| compound | space group | system | functional | remark | result |
|---|---|---|---|---|---|
| Al3Mo | C2/m, no. 12 | - | optB88-vdW//rev-vdW-DF2 | - | E_f -0.32 eV/atom |
| In-Ga-Zn oxide (amorphous, 1:1:4 metal atomic ratio) | - | Zn atom (neighbours O at 1.91, 1.93, 2.06, 2.24 and 2.25 Å; nearest metal Ga at 2.87 Å; 2.76 Å from the defect) at interstitial H (charge +1; as a hydroxyl; nearest metals Zn at 2.3 Å, Ga at 2.4 Å, Ga at 2.7 Å, Zn at 2.8 Å and Zn at 3.2 Å) | LAK on r2SCAN geometries | such values missed their lab check; a learned potential made the glass; includes a lasting rearrangement of the glass | ⁶⁷Zn NMR quadrupolar coupling parameter C_Q -31.5 MHz; asymmetry parameter of the nuclear quadrupole interaction 0.42 |
| CNC(CH2)NC adsorbed on Co(0001) | - | - | rev-vdW-DF2 | - | d(C_ads–Co_surf), shortest 1.88 Å; d_max(C-N) within the adsorbate 1.40 Å; C–C bond length in the adsorbate 1.36 Å; intra-adsorbate C–H bond length 1.09 Å |
| RuSi | Pm-3m, no. 221 | stretched along [111], otherwise unconstrained | DFT-r2SCAN | not checked against measurements; approximate; only a few wavevectors were tested | critical true stress σc (phonon instability occurs first) 14.1 GPa; critical engineering tensile strain εc for the first lattice instability 7.7 % |
| one added water molecule (whole or as two hydroxyls) in amorphous In-Ga oxide (In:Ga = 1:1) | - | at a site beside a void where it rests at charge 0 as two hydroxyls, with O bonded to In at 2.12 Å, In at 2.17 Å, and O bonded to Ga at 1.99 Å, Ga at 2.09 Å, In at 2.27 Å, Fermi level at the conduction band minimum, against water vapour | DFT-HSE06 | a learned potential made the glass; not checked against measurements, and a related check on crystals missed; without dispersion; one site in one model; includes a lasting rearrangement of the glass | defect formation energy, q = 0 -0.52 eV |
| amorphous Si3N4 substrate covered with NH2 at 4.3 per nm² and NH at 4.3 per nm² | - | etch step (*N)3SiF + HF(g) → (*N)2SiF2 + *NH (HF breaking the Si-N back bond), attack on the 1.78 Å bond of the Si with pre-reaction bonds to F (1.60 Å) and N (1.73, 1.76, 1.78 Å), in a cell of 1.16 nm² | r2SCAN+rVV10 | its edge-sharing tetrahedra may be unusually reactive; one patch of a glass that a learned potential made; one site of one small amorphous model; the surface is metastable, as it has a lower form | out-of-plane dipole change per cell with the reaction products still adsorbed (relative to the surface before reaction, positive outwards) -0.06 e Å |
| amorphous InGaZnO4 | - | In atom (bonded to 6 O; 2.90 Å from the defect) at interstitial H (charge -1; as a hydroxyl; nearest metals Zn at 2.4 Å, Ga at 2.7 Å, In at 2.8 Å, In at 2.9 Å and Zn at 3.3 Å) | LAK on r2SCAN geometries | such values missed their lab check, which had only other elements; a learned potential made the glass; metals trap two of the electrons, and in HSE06 such forms are almost never as stable as charge +1; includes a lasting rearrangement of the glass | C_Q (e²qQ/h) of ¹¹⁵In 217 MHz |
| electron-attachment-induced fragmentation of vapor-phase SeOF3 into SeOF2⁻ and neutral F | - | - | PBE0-D3(BJ)//ωB97X-D3(BJ) | not checked against measurements | thermodynamic threshold (T = 0 K) -1.09 eV |
| interfacial Th in coherently matched Ir(111)/Ru(0001) | - | minimum-energy site, one solute / 0.77 nm², 1:1 surface supercell match, θ = 0°, Ru strains 0.5% and 0.5% | DFT-r2SCAN | an idealized interface, with no sites tried inside the Ru | nearest Ir neighbor distance of the Th solute 2.79 Å; Bader partial charge of the Th impurity atom 1.67 e; Voronoi cell volume of the Th solute 15.7 Å^3 |
| Cu | Fm-3m, no. 225 | Sn impurity on the (100) surface, (9 -1 1) vicinal without reconstruction, 11.4 Å wide terraces separated by steps running along [011], Sn–Sn spacing 7.6 Å parallel to the steps, with respect to Sn replacing an outermost-layer Cu atom midway between steps | DFT-PBEsol | not checked against measurements | substitutional site energy at a step-edge Cu position -0.10 eV; site energy of the solute embedded in the lower terrace in place of a top-layer copper atom at the step foot 0.36 eV; site energy of the solute adsorbed at the step, with a bulk reservoir for the extra copper atom 0.13 eV; energy of the terrace adatom site, with the extra Cu atom at its bulk chemical potential 0.53 eV |
| the gas-phase dissociative ionization e⁻ + HfF(NH3) → Hf(NH3)⁺ + F + 2 e⁻ | - | - | B2GP-PLYP-D3(BJ)//ωB97X-D3(BJ) | not checked against measurements; spin-contaminated | thermodynamic threshold (T = 0 K) 12.51 eV |
| substitutional La on the Hf site paired with one oxygen vacancy at the head-to-tail 90° (011) domain wall in Pca2₁ HfO2 | - | a twin that exchanges b and c, by the operation (a,c,b), charge +1, defect at (0.5, 0, 0.5) and (0.25, -0.25, 0.75) of the non-polar parent's cell, 3-fold O site, one defect per 74 Å² of wall | PBEsol on r2SCAN+rVV10 geometries | not checked against measurements; the periodic cell distorts the wall's potential step; the wall slides freely from some places; uncorrected for its images' field, which can attract the wall | defect-to-DW binding energy (positive means attraction) 0.838 eV |
| InSb | F-43m | coherent twin boundary on (111), a rotation twin, under 2% compressive biaxial strain in the plane | DFT-r2SCAN | not checked against measurements | planar fault energy 13.1 mJ/m² |
| hydroxylated m-HfO2(-111) slab with 2.3 singly coordinated and 2.3 bridge-bonded OH groups per nm² of surface | - | O atom (in C9H17HfN2O3; bonded to O and C; one of 2 alike) of the adsorbed product of the step O-Hf(C5H5)(NMe2)2* + O3 → O-Hf(NMe2)2(C5H5O3)* (earlier: HfCp(NMe2)3 binds at O-H and loses NMe2 as HNMe2), adsorption density 0.76 nm⁻² | HSE06 ΔSCF on r2SCAN+rVV10 geometries | not checked against measurements; the product may have lower forms; less sure, as electrons probably drifted into a level that the hole pulls down | O 1s core-electron binding energy shift (ΔCEBE) relative to O bound to O in an isolated O3 molecule -3.21 eV |
| gaseous Mg(OH)2 | - | name: dihydroxomagnesium | ωB97X-D3(BJ) | - | Hirshfeld charge of the magnesium atom 0.78 e; net Hirshfeld charge per coordinated OH group -0.39 e |
| reaction CH3CH2C(O)CHCHCHCH* + O* → CH3CHC(O)CHCHCHCH* + OH* on the Rh(111) surface | - | - | harmonic transition-state theory on rev-vdW-DF2 | this method missed its lab check on barriers; the barrier may be too low, as DFT didn't follow the whole path | base-10 logarithm of the per-site forward rate constant in s⁻¹ at 200 °C and unit coverages 4.4; base-10 logarithm of the per-site forward rate constant in s⁻¹ at 300 °C and unit coverages 5.8; base-10 logarithm of the per-site forward rate constant in s⁻¹ at 400 °C and unit coverages 6.8; log10 of the backward rate constant in site⁻¹ s⁻¹ at 300 °C and unit coverages 4.3 |